DFT results

Ca₂Bi₂O₇ (space group Pnma, No. 62) by r²SCAN -> formation energy -1.86 eV per atom
TaRe₂ (space group I4/mmm, No. 139) by r²SCAN -> formation energy -0.17 eV per atom
CuAg₅Zn₄Al₂ (space group Pmm2, No. 25) by GGA-PBEsol -> formation energy -0.07 eV per atom
BaAlGeN₃ (space group Pmc2₁, No. 26) by HSE -> formation energy -0.83 eV per atom
GeS (space group Pm, No. 6) by r²SCAN+rVV10 -> formation energy -0.26 eV per atom; vs lab value: GeS (orthorhombic, Pnma): formation enthalpy -69 kJ/mol
Mg2NCl (space group R-3m) by r²SCAN -> formation energy -1.38 eV per atom
Na₁₃Nb₄O₁₇ (space group P1̄, No. 2) by r²SCAN -> formation energy -2.34 eV per atom
LiZr₂N₃ (space group C2/c, No. 15) by r²SCAN -> formation energy -1.69 eV per atom